Computed values

1. P-3m1 BaMg2Bi2(10-11) on Pm-3m Ca3PN(100): r2SCAN+rVV10 work of separation 1.03 J/m², shortest interfacial contact distance 2.02 Å, interface dipole Δ 0.78 eV
2. Ag(111)/BP(110) (zinc blende type) interface: r2SCAN+rVV10 (remark: this method failed its lab check) work of separation 1.53 J/m², interfacial work of adhesion (bounded above by 2γ of the metal) 1.53 J/m², Young–Dupré contact angle 77 deg
3. InGaSb2(100) [P-4m2] [zincblende (110)] on LiC(112) [Immm]: r2SCAN+rVV10 work of separation 0.43 J/m², shortest interfacial contact distance 2.01 Å, interface dipole Δ 1.38 eV
4. YMg(111) [Pm-3m] on ZrO2(111) [Fm-3m]: r2SCAN+rVV10 (remark: this method failed a lab check: work of separation) work of separation 1.34 J/m²
5. NiS(11-20) [R3m] on CuS2(100) [Pa-3]: r2SCAN+rVV10 work of separation 0.47 J/m², shortest interfacial contact distance 2.18 Å, contact potential difference Φ(film) − Φ(substrate) 0.06 eV
6. P213 CoSi(100) on P63/mmc Zr2InN(0001): r2SCAN+rVV10 work of separation 4.30 J/m², shortest interfacial contact distance 2.36 Å, contact potential difference Φ(film) − Φ(substrate) -0.03 eV
7. MoS2(0001) [R3m] on SiGe(110) [F-43m]: r2SCAN+rVV10 work of separation 0.29 J/m², shortest interfacial contact distance 3.28 Å, interface dipole Δ 0.15 eV
8. Ni3Sn4(20-1) [C2/m] on LuTaO4(010) [P2/c]: r2SCAN+rVV10 (remark: this method failed a lab check: work of separation) work of separation 0.41 J/m²